First-principles data

At the rev-vdW-DF2 level, the band of the rock of CH3 bonded to N (mixed with the motion of the slab's own bonds; Al-N stretch of N bonded to Al and two C; the 4th highest in wavenumber of 4 such; one mode per cell) at the reacting site after the step SiMe3(NMe2) → SiMe3* + NMe2* on bare Al(111) (1.1 nm² cell) (remark: not checked against measurements; the product may have lower forms) shows an IR intensity per cell with the field normal to the surface of 0.7 km/mol.
At the r2SCAN+rVV10 level, the band of the Si-H stretch of SiH bonded to three Si (5 modes per cell) at the reacting site before the step Si-H* + Ir(acac)3 → Si-Ir(acac)2* + Hacac on Si(100)-(2×1):H with one H bonded to each Si of every dimer (1.2 nm² surface cell) (remark: not checked against measurements) shows an IR intensity per cell with the field normal to the surface of 89 km/mol.
At the rev-vdW-DF2 level, the band of the antisymmetric C-H stretch of CH3 bonded to In (4 modes per cell) at the reacting site after the step InMe3 → InMe2* + Me* on clean Rh(111) (1.0 nm² surface cell) (remark: not checked against measurements; the product may have lower forms) shows an IR intensity per cell with the field normal to the surface of 4.5 km/mol.
According to rev-vdW-DF2, the band of the bend of OH bonded to Si (the higher in wavenumber of 2 such; 2 modes per cell) at the reacting site before the step O-H* + O-MoCl4* → (O)2MoCl3* + HCl (earlier: MoCl5 binds at O-H and loses Cl as HCl) on a-SiO2 surface at a coverage of 4.1 OH/nm² (1.5 nm² surface cell) (remark: not checked against measurements; one small patch, and a learned potential made the glass) has an IR intensity per cell with the field normal to the surface of 30 km/mol.
At the PBEsol level, the band of the less bonded N-H stretch of hydrogen-bonded NH2 bonded to Hf and Si (one mode per cell) at the reacting site before the step N-H* + N-HfCl3* → (N)2HfCl2* + HCl (earlier: HfCl4 binds at N-H and loses Cl as HCl) on β-Si3N4(0001) (NH2: 6.0 nm⁻², NH: 6.0 nm⁻²) (1.5 nm² surface cell) (remark: not checked against measurements) shows an IR intensity per cell with the field normal to the surface of 0.0 km/mol.
According to rev-vdW-DF2, the band of the O-H stretch of hydrogen-bonded OH bonded to two Al (the lower in wavenumber of 2 such; one mode per cell) at the reacting site before the step O-H* + HfCl4 → O-HfCl3* + HCl on a-Al2O3 surface at a coverage of 7.2 OH/nm² (1.1 nm² surface cell) (remark: not checked against measurements; one small patch, and a learned potential made the glass; other bonds also changed, which the equation doesn't show) has an IR intensity per cell with the field normal to the surface of 62 km/mol.
At the r2SCAN+rVV10 level, the band of the antisymmetric C-H stretch of CH3 bonded to O (2 modes per cell) at the reacting site before the step OMe* → O* + CH3* (earlier: OMe is adsorbed alone) on clean Ru(0001) (1.0 nm² surface cell) (remark: not checked against measurements) shows an IR intensity per cell with the field normal to the surface of 0.0 km/mol.
According to PBEsol, the band of the umbrella of CH3 bonded to N (the lower in wavenumber of 2 such; one mode per cell) at the reacting site after the step SiMe3(NMe2) → SiMe3* + NMe2* on clean GaN(10-10) slab (1.0 nm² surface cell) (remark: not checked against measurements; the product may have lower forms; rough, from few k-points) has an in-plane IR intensity per cell (x + y) of 0.5 km/mol.
At the rev-vdW-DF2 level, the band of the wag of CH2 bonded to Al and C (mixed with the rock of CH3 bonded to C; 2 modes per cell) at the reacting site after the step O-H* + AlEt3 → O-AlEt2* + C2H6 on hydroxylated (-111) surface of monoclinic HfO2 with 2.3 terminal OH/nm² and 2.3 bridging OH/nm² (1.3 nm² surface cell) (remark: not checked against measurements; the product may have lower forms) shows an IR intensity per cell with the field normal to the surface of 2.8 km/mol.
At the PBEsol level, the band of the symmetric C-H stretch of CH3 bonded to N (2 modes per cell) at the reacting site before the step O-H* + O-SiMe2(NMe2)* → (O)2SiMe2* + HNMe2 (earlier: SiMe2(NMe2)2 binds at O-H and loses NMe2 as HNMe2) on a-InGaZnO4 surface at a coverage of 6.9 OH/nm² (1.2 nm² surface cell) (remark: not checked against measurements; one small patch, and a learned potential made the glass) shows an IR intensity per cell with the field normal to the surface of 23 km/mol.
According to r2SCAN+rVV10, the band of the Mo-Cl stretch of Cl bonded to Mo (mixed with the skeletal bend at Mo bonded to Cl, two O and S; one mode per cell) at the reacting site after the step S-H* + MoO2Cl2 → S-MoO2Cl* + HCl on H2S-covered zinc-blende ZnS(110) (one molecule per topmost Zn, degree of dissociation into SH and H equal to 1/3) (1.2 nm² surface cell) (remark: not checked against measurements; the product may have lower forms) has an IR intensity per cell with the field normal to the surface of 1.8 km/mol.
According to PBEsol, the band of the rock of CH3 bonded to Si (the higher in wavenumber of 2 such; 2 modes per cell) at the reacting site after the step SiMe3(NMe2) → SiMe3* + NMe2* on clean hexagonal La2O3(0001) (1.2 nm² surface cell) (remark: not checked against measurements; the product may have lower forms) has an IR intensity per cell with the field normal to the surface of 0.7 km/mol.
According to rev-vdW-DF2, the band of the symmetric N-C stretch of CH3 bonded to N (3 modes per cell) at the reacting site after the step O-H* + Hf(NMe2)4 → O-Hf(NMe2)3* + HNMe2 on hydroxyl-terminated MgO(111) (bridging OH, 13.1 nm⁻²) (0.9 nm² surface cell) (remark: not checked against measurements; the product may have lower forms) has an IR intensity per cell with the field normal to the surface of 26 km/mol.
At the rev-vdW-DF2 level, the band of the skeletal bend at Si bonded to three F and Mo (mixed with the Mo-F stretch of F bonded to Mo and Si; the higher in wavenumber of 2 such; one mode per cell) at the reacting site before the step F* + SiF3* → SiF4 (earlier: SiF4 dissociates at its bond to F) on bare Mo(110) (1.1 nm² cell) (remark: not checked against measurements) shows an IR intensity per cell with the field normal to the surface of 31 km/mol.
At the PBEsol level, the band of the bend of CH bonded to two C and two Co (the lower in wavenumber of 2 such; one mode per cell) at the reacting site after the step aniline → NHPh* + H* (aniline dissociates at a bond to H) on clean Co(0001) (0.8 nm² surface cell) (remark: not checked against measurements; the product may have lower forms) shows an IR intensity per cell with the field normal to the surface of 0.4 km/mol.
According to PBEsol, the band of the O-H stretch of weakly hydrogen-bonded OH bonded to Al (the lower in wavenumber of 2 such; 6 modes per cell) on AlN(0001), with OH on three in four of the top Al atoms and H2O on the rest (1.0 nm² cell) (remark: not checked against measurements; the slab has an unscreened polarization field) has an IR intensity per cell with the field normal to the surface of 40 km/mol.
According to rev-vdW-DF2, the band of the symmetric Si-B stretch of BH2 bonded to two Si (one mode per cell) at the reacting site after the step B2H6(g) → BH3* + BH3(g) (at the two atoms of one dimer (bare Si and bare Si)) on otherwise H-covered Si0.25Ge0.75(001)-2×1 (2.5 nm² cell) (remark: not checked against measurements; the product may have lower forms) has an IR intensity per cell with the field normal to the surface of 0.3 km/mol.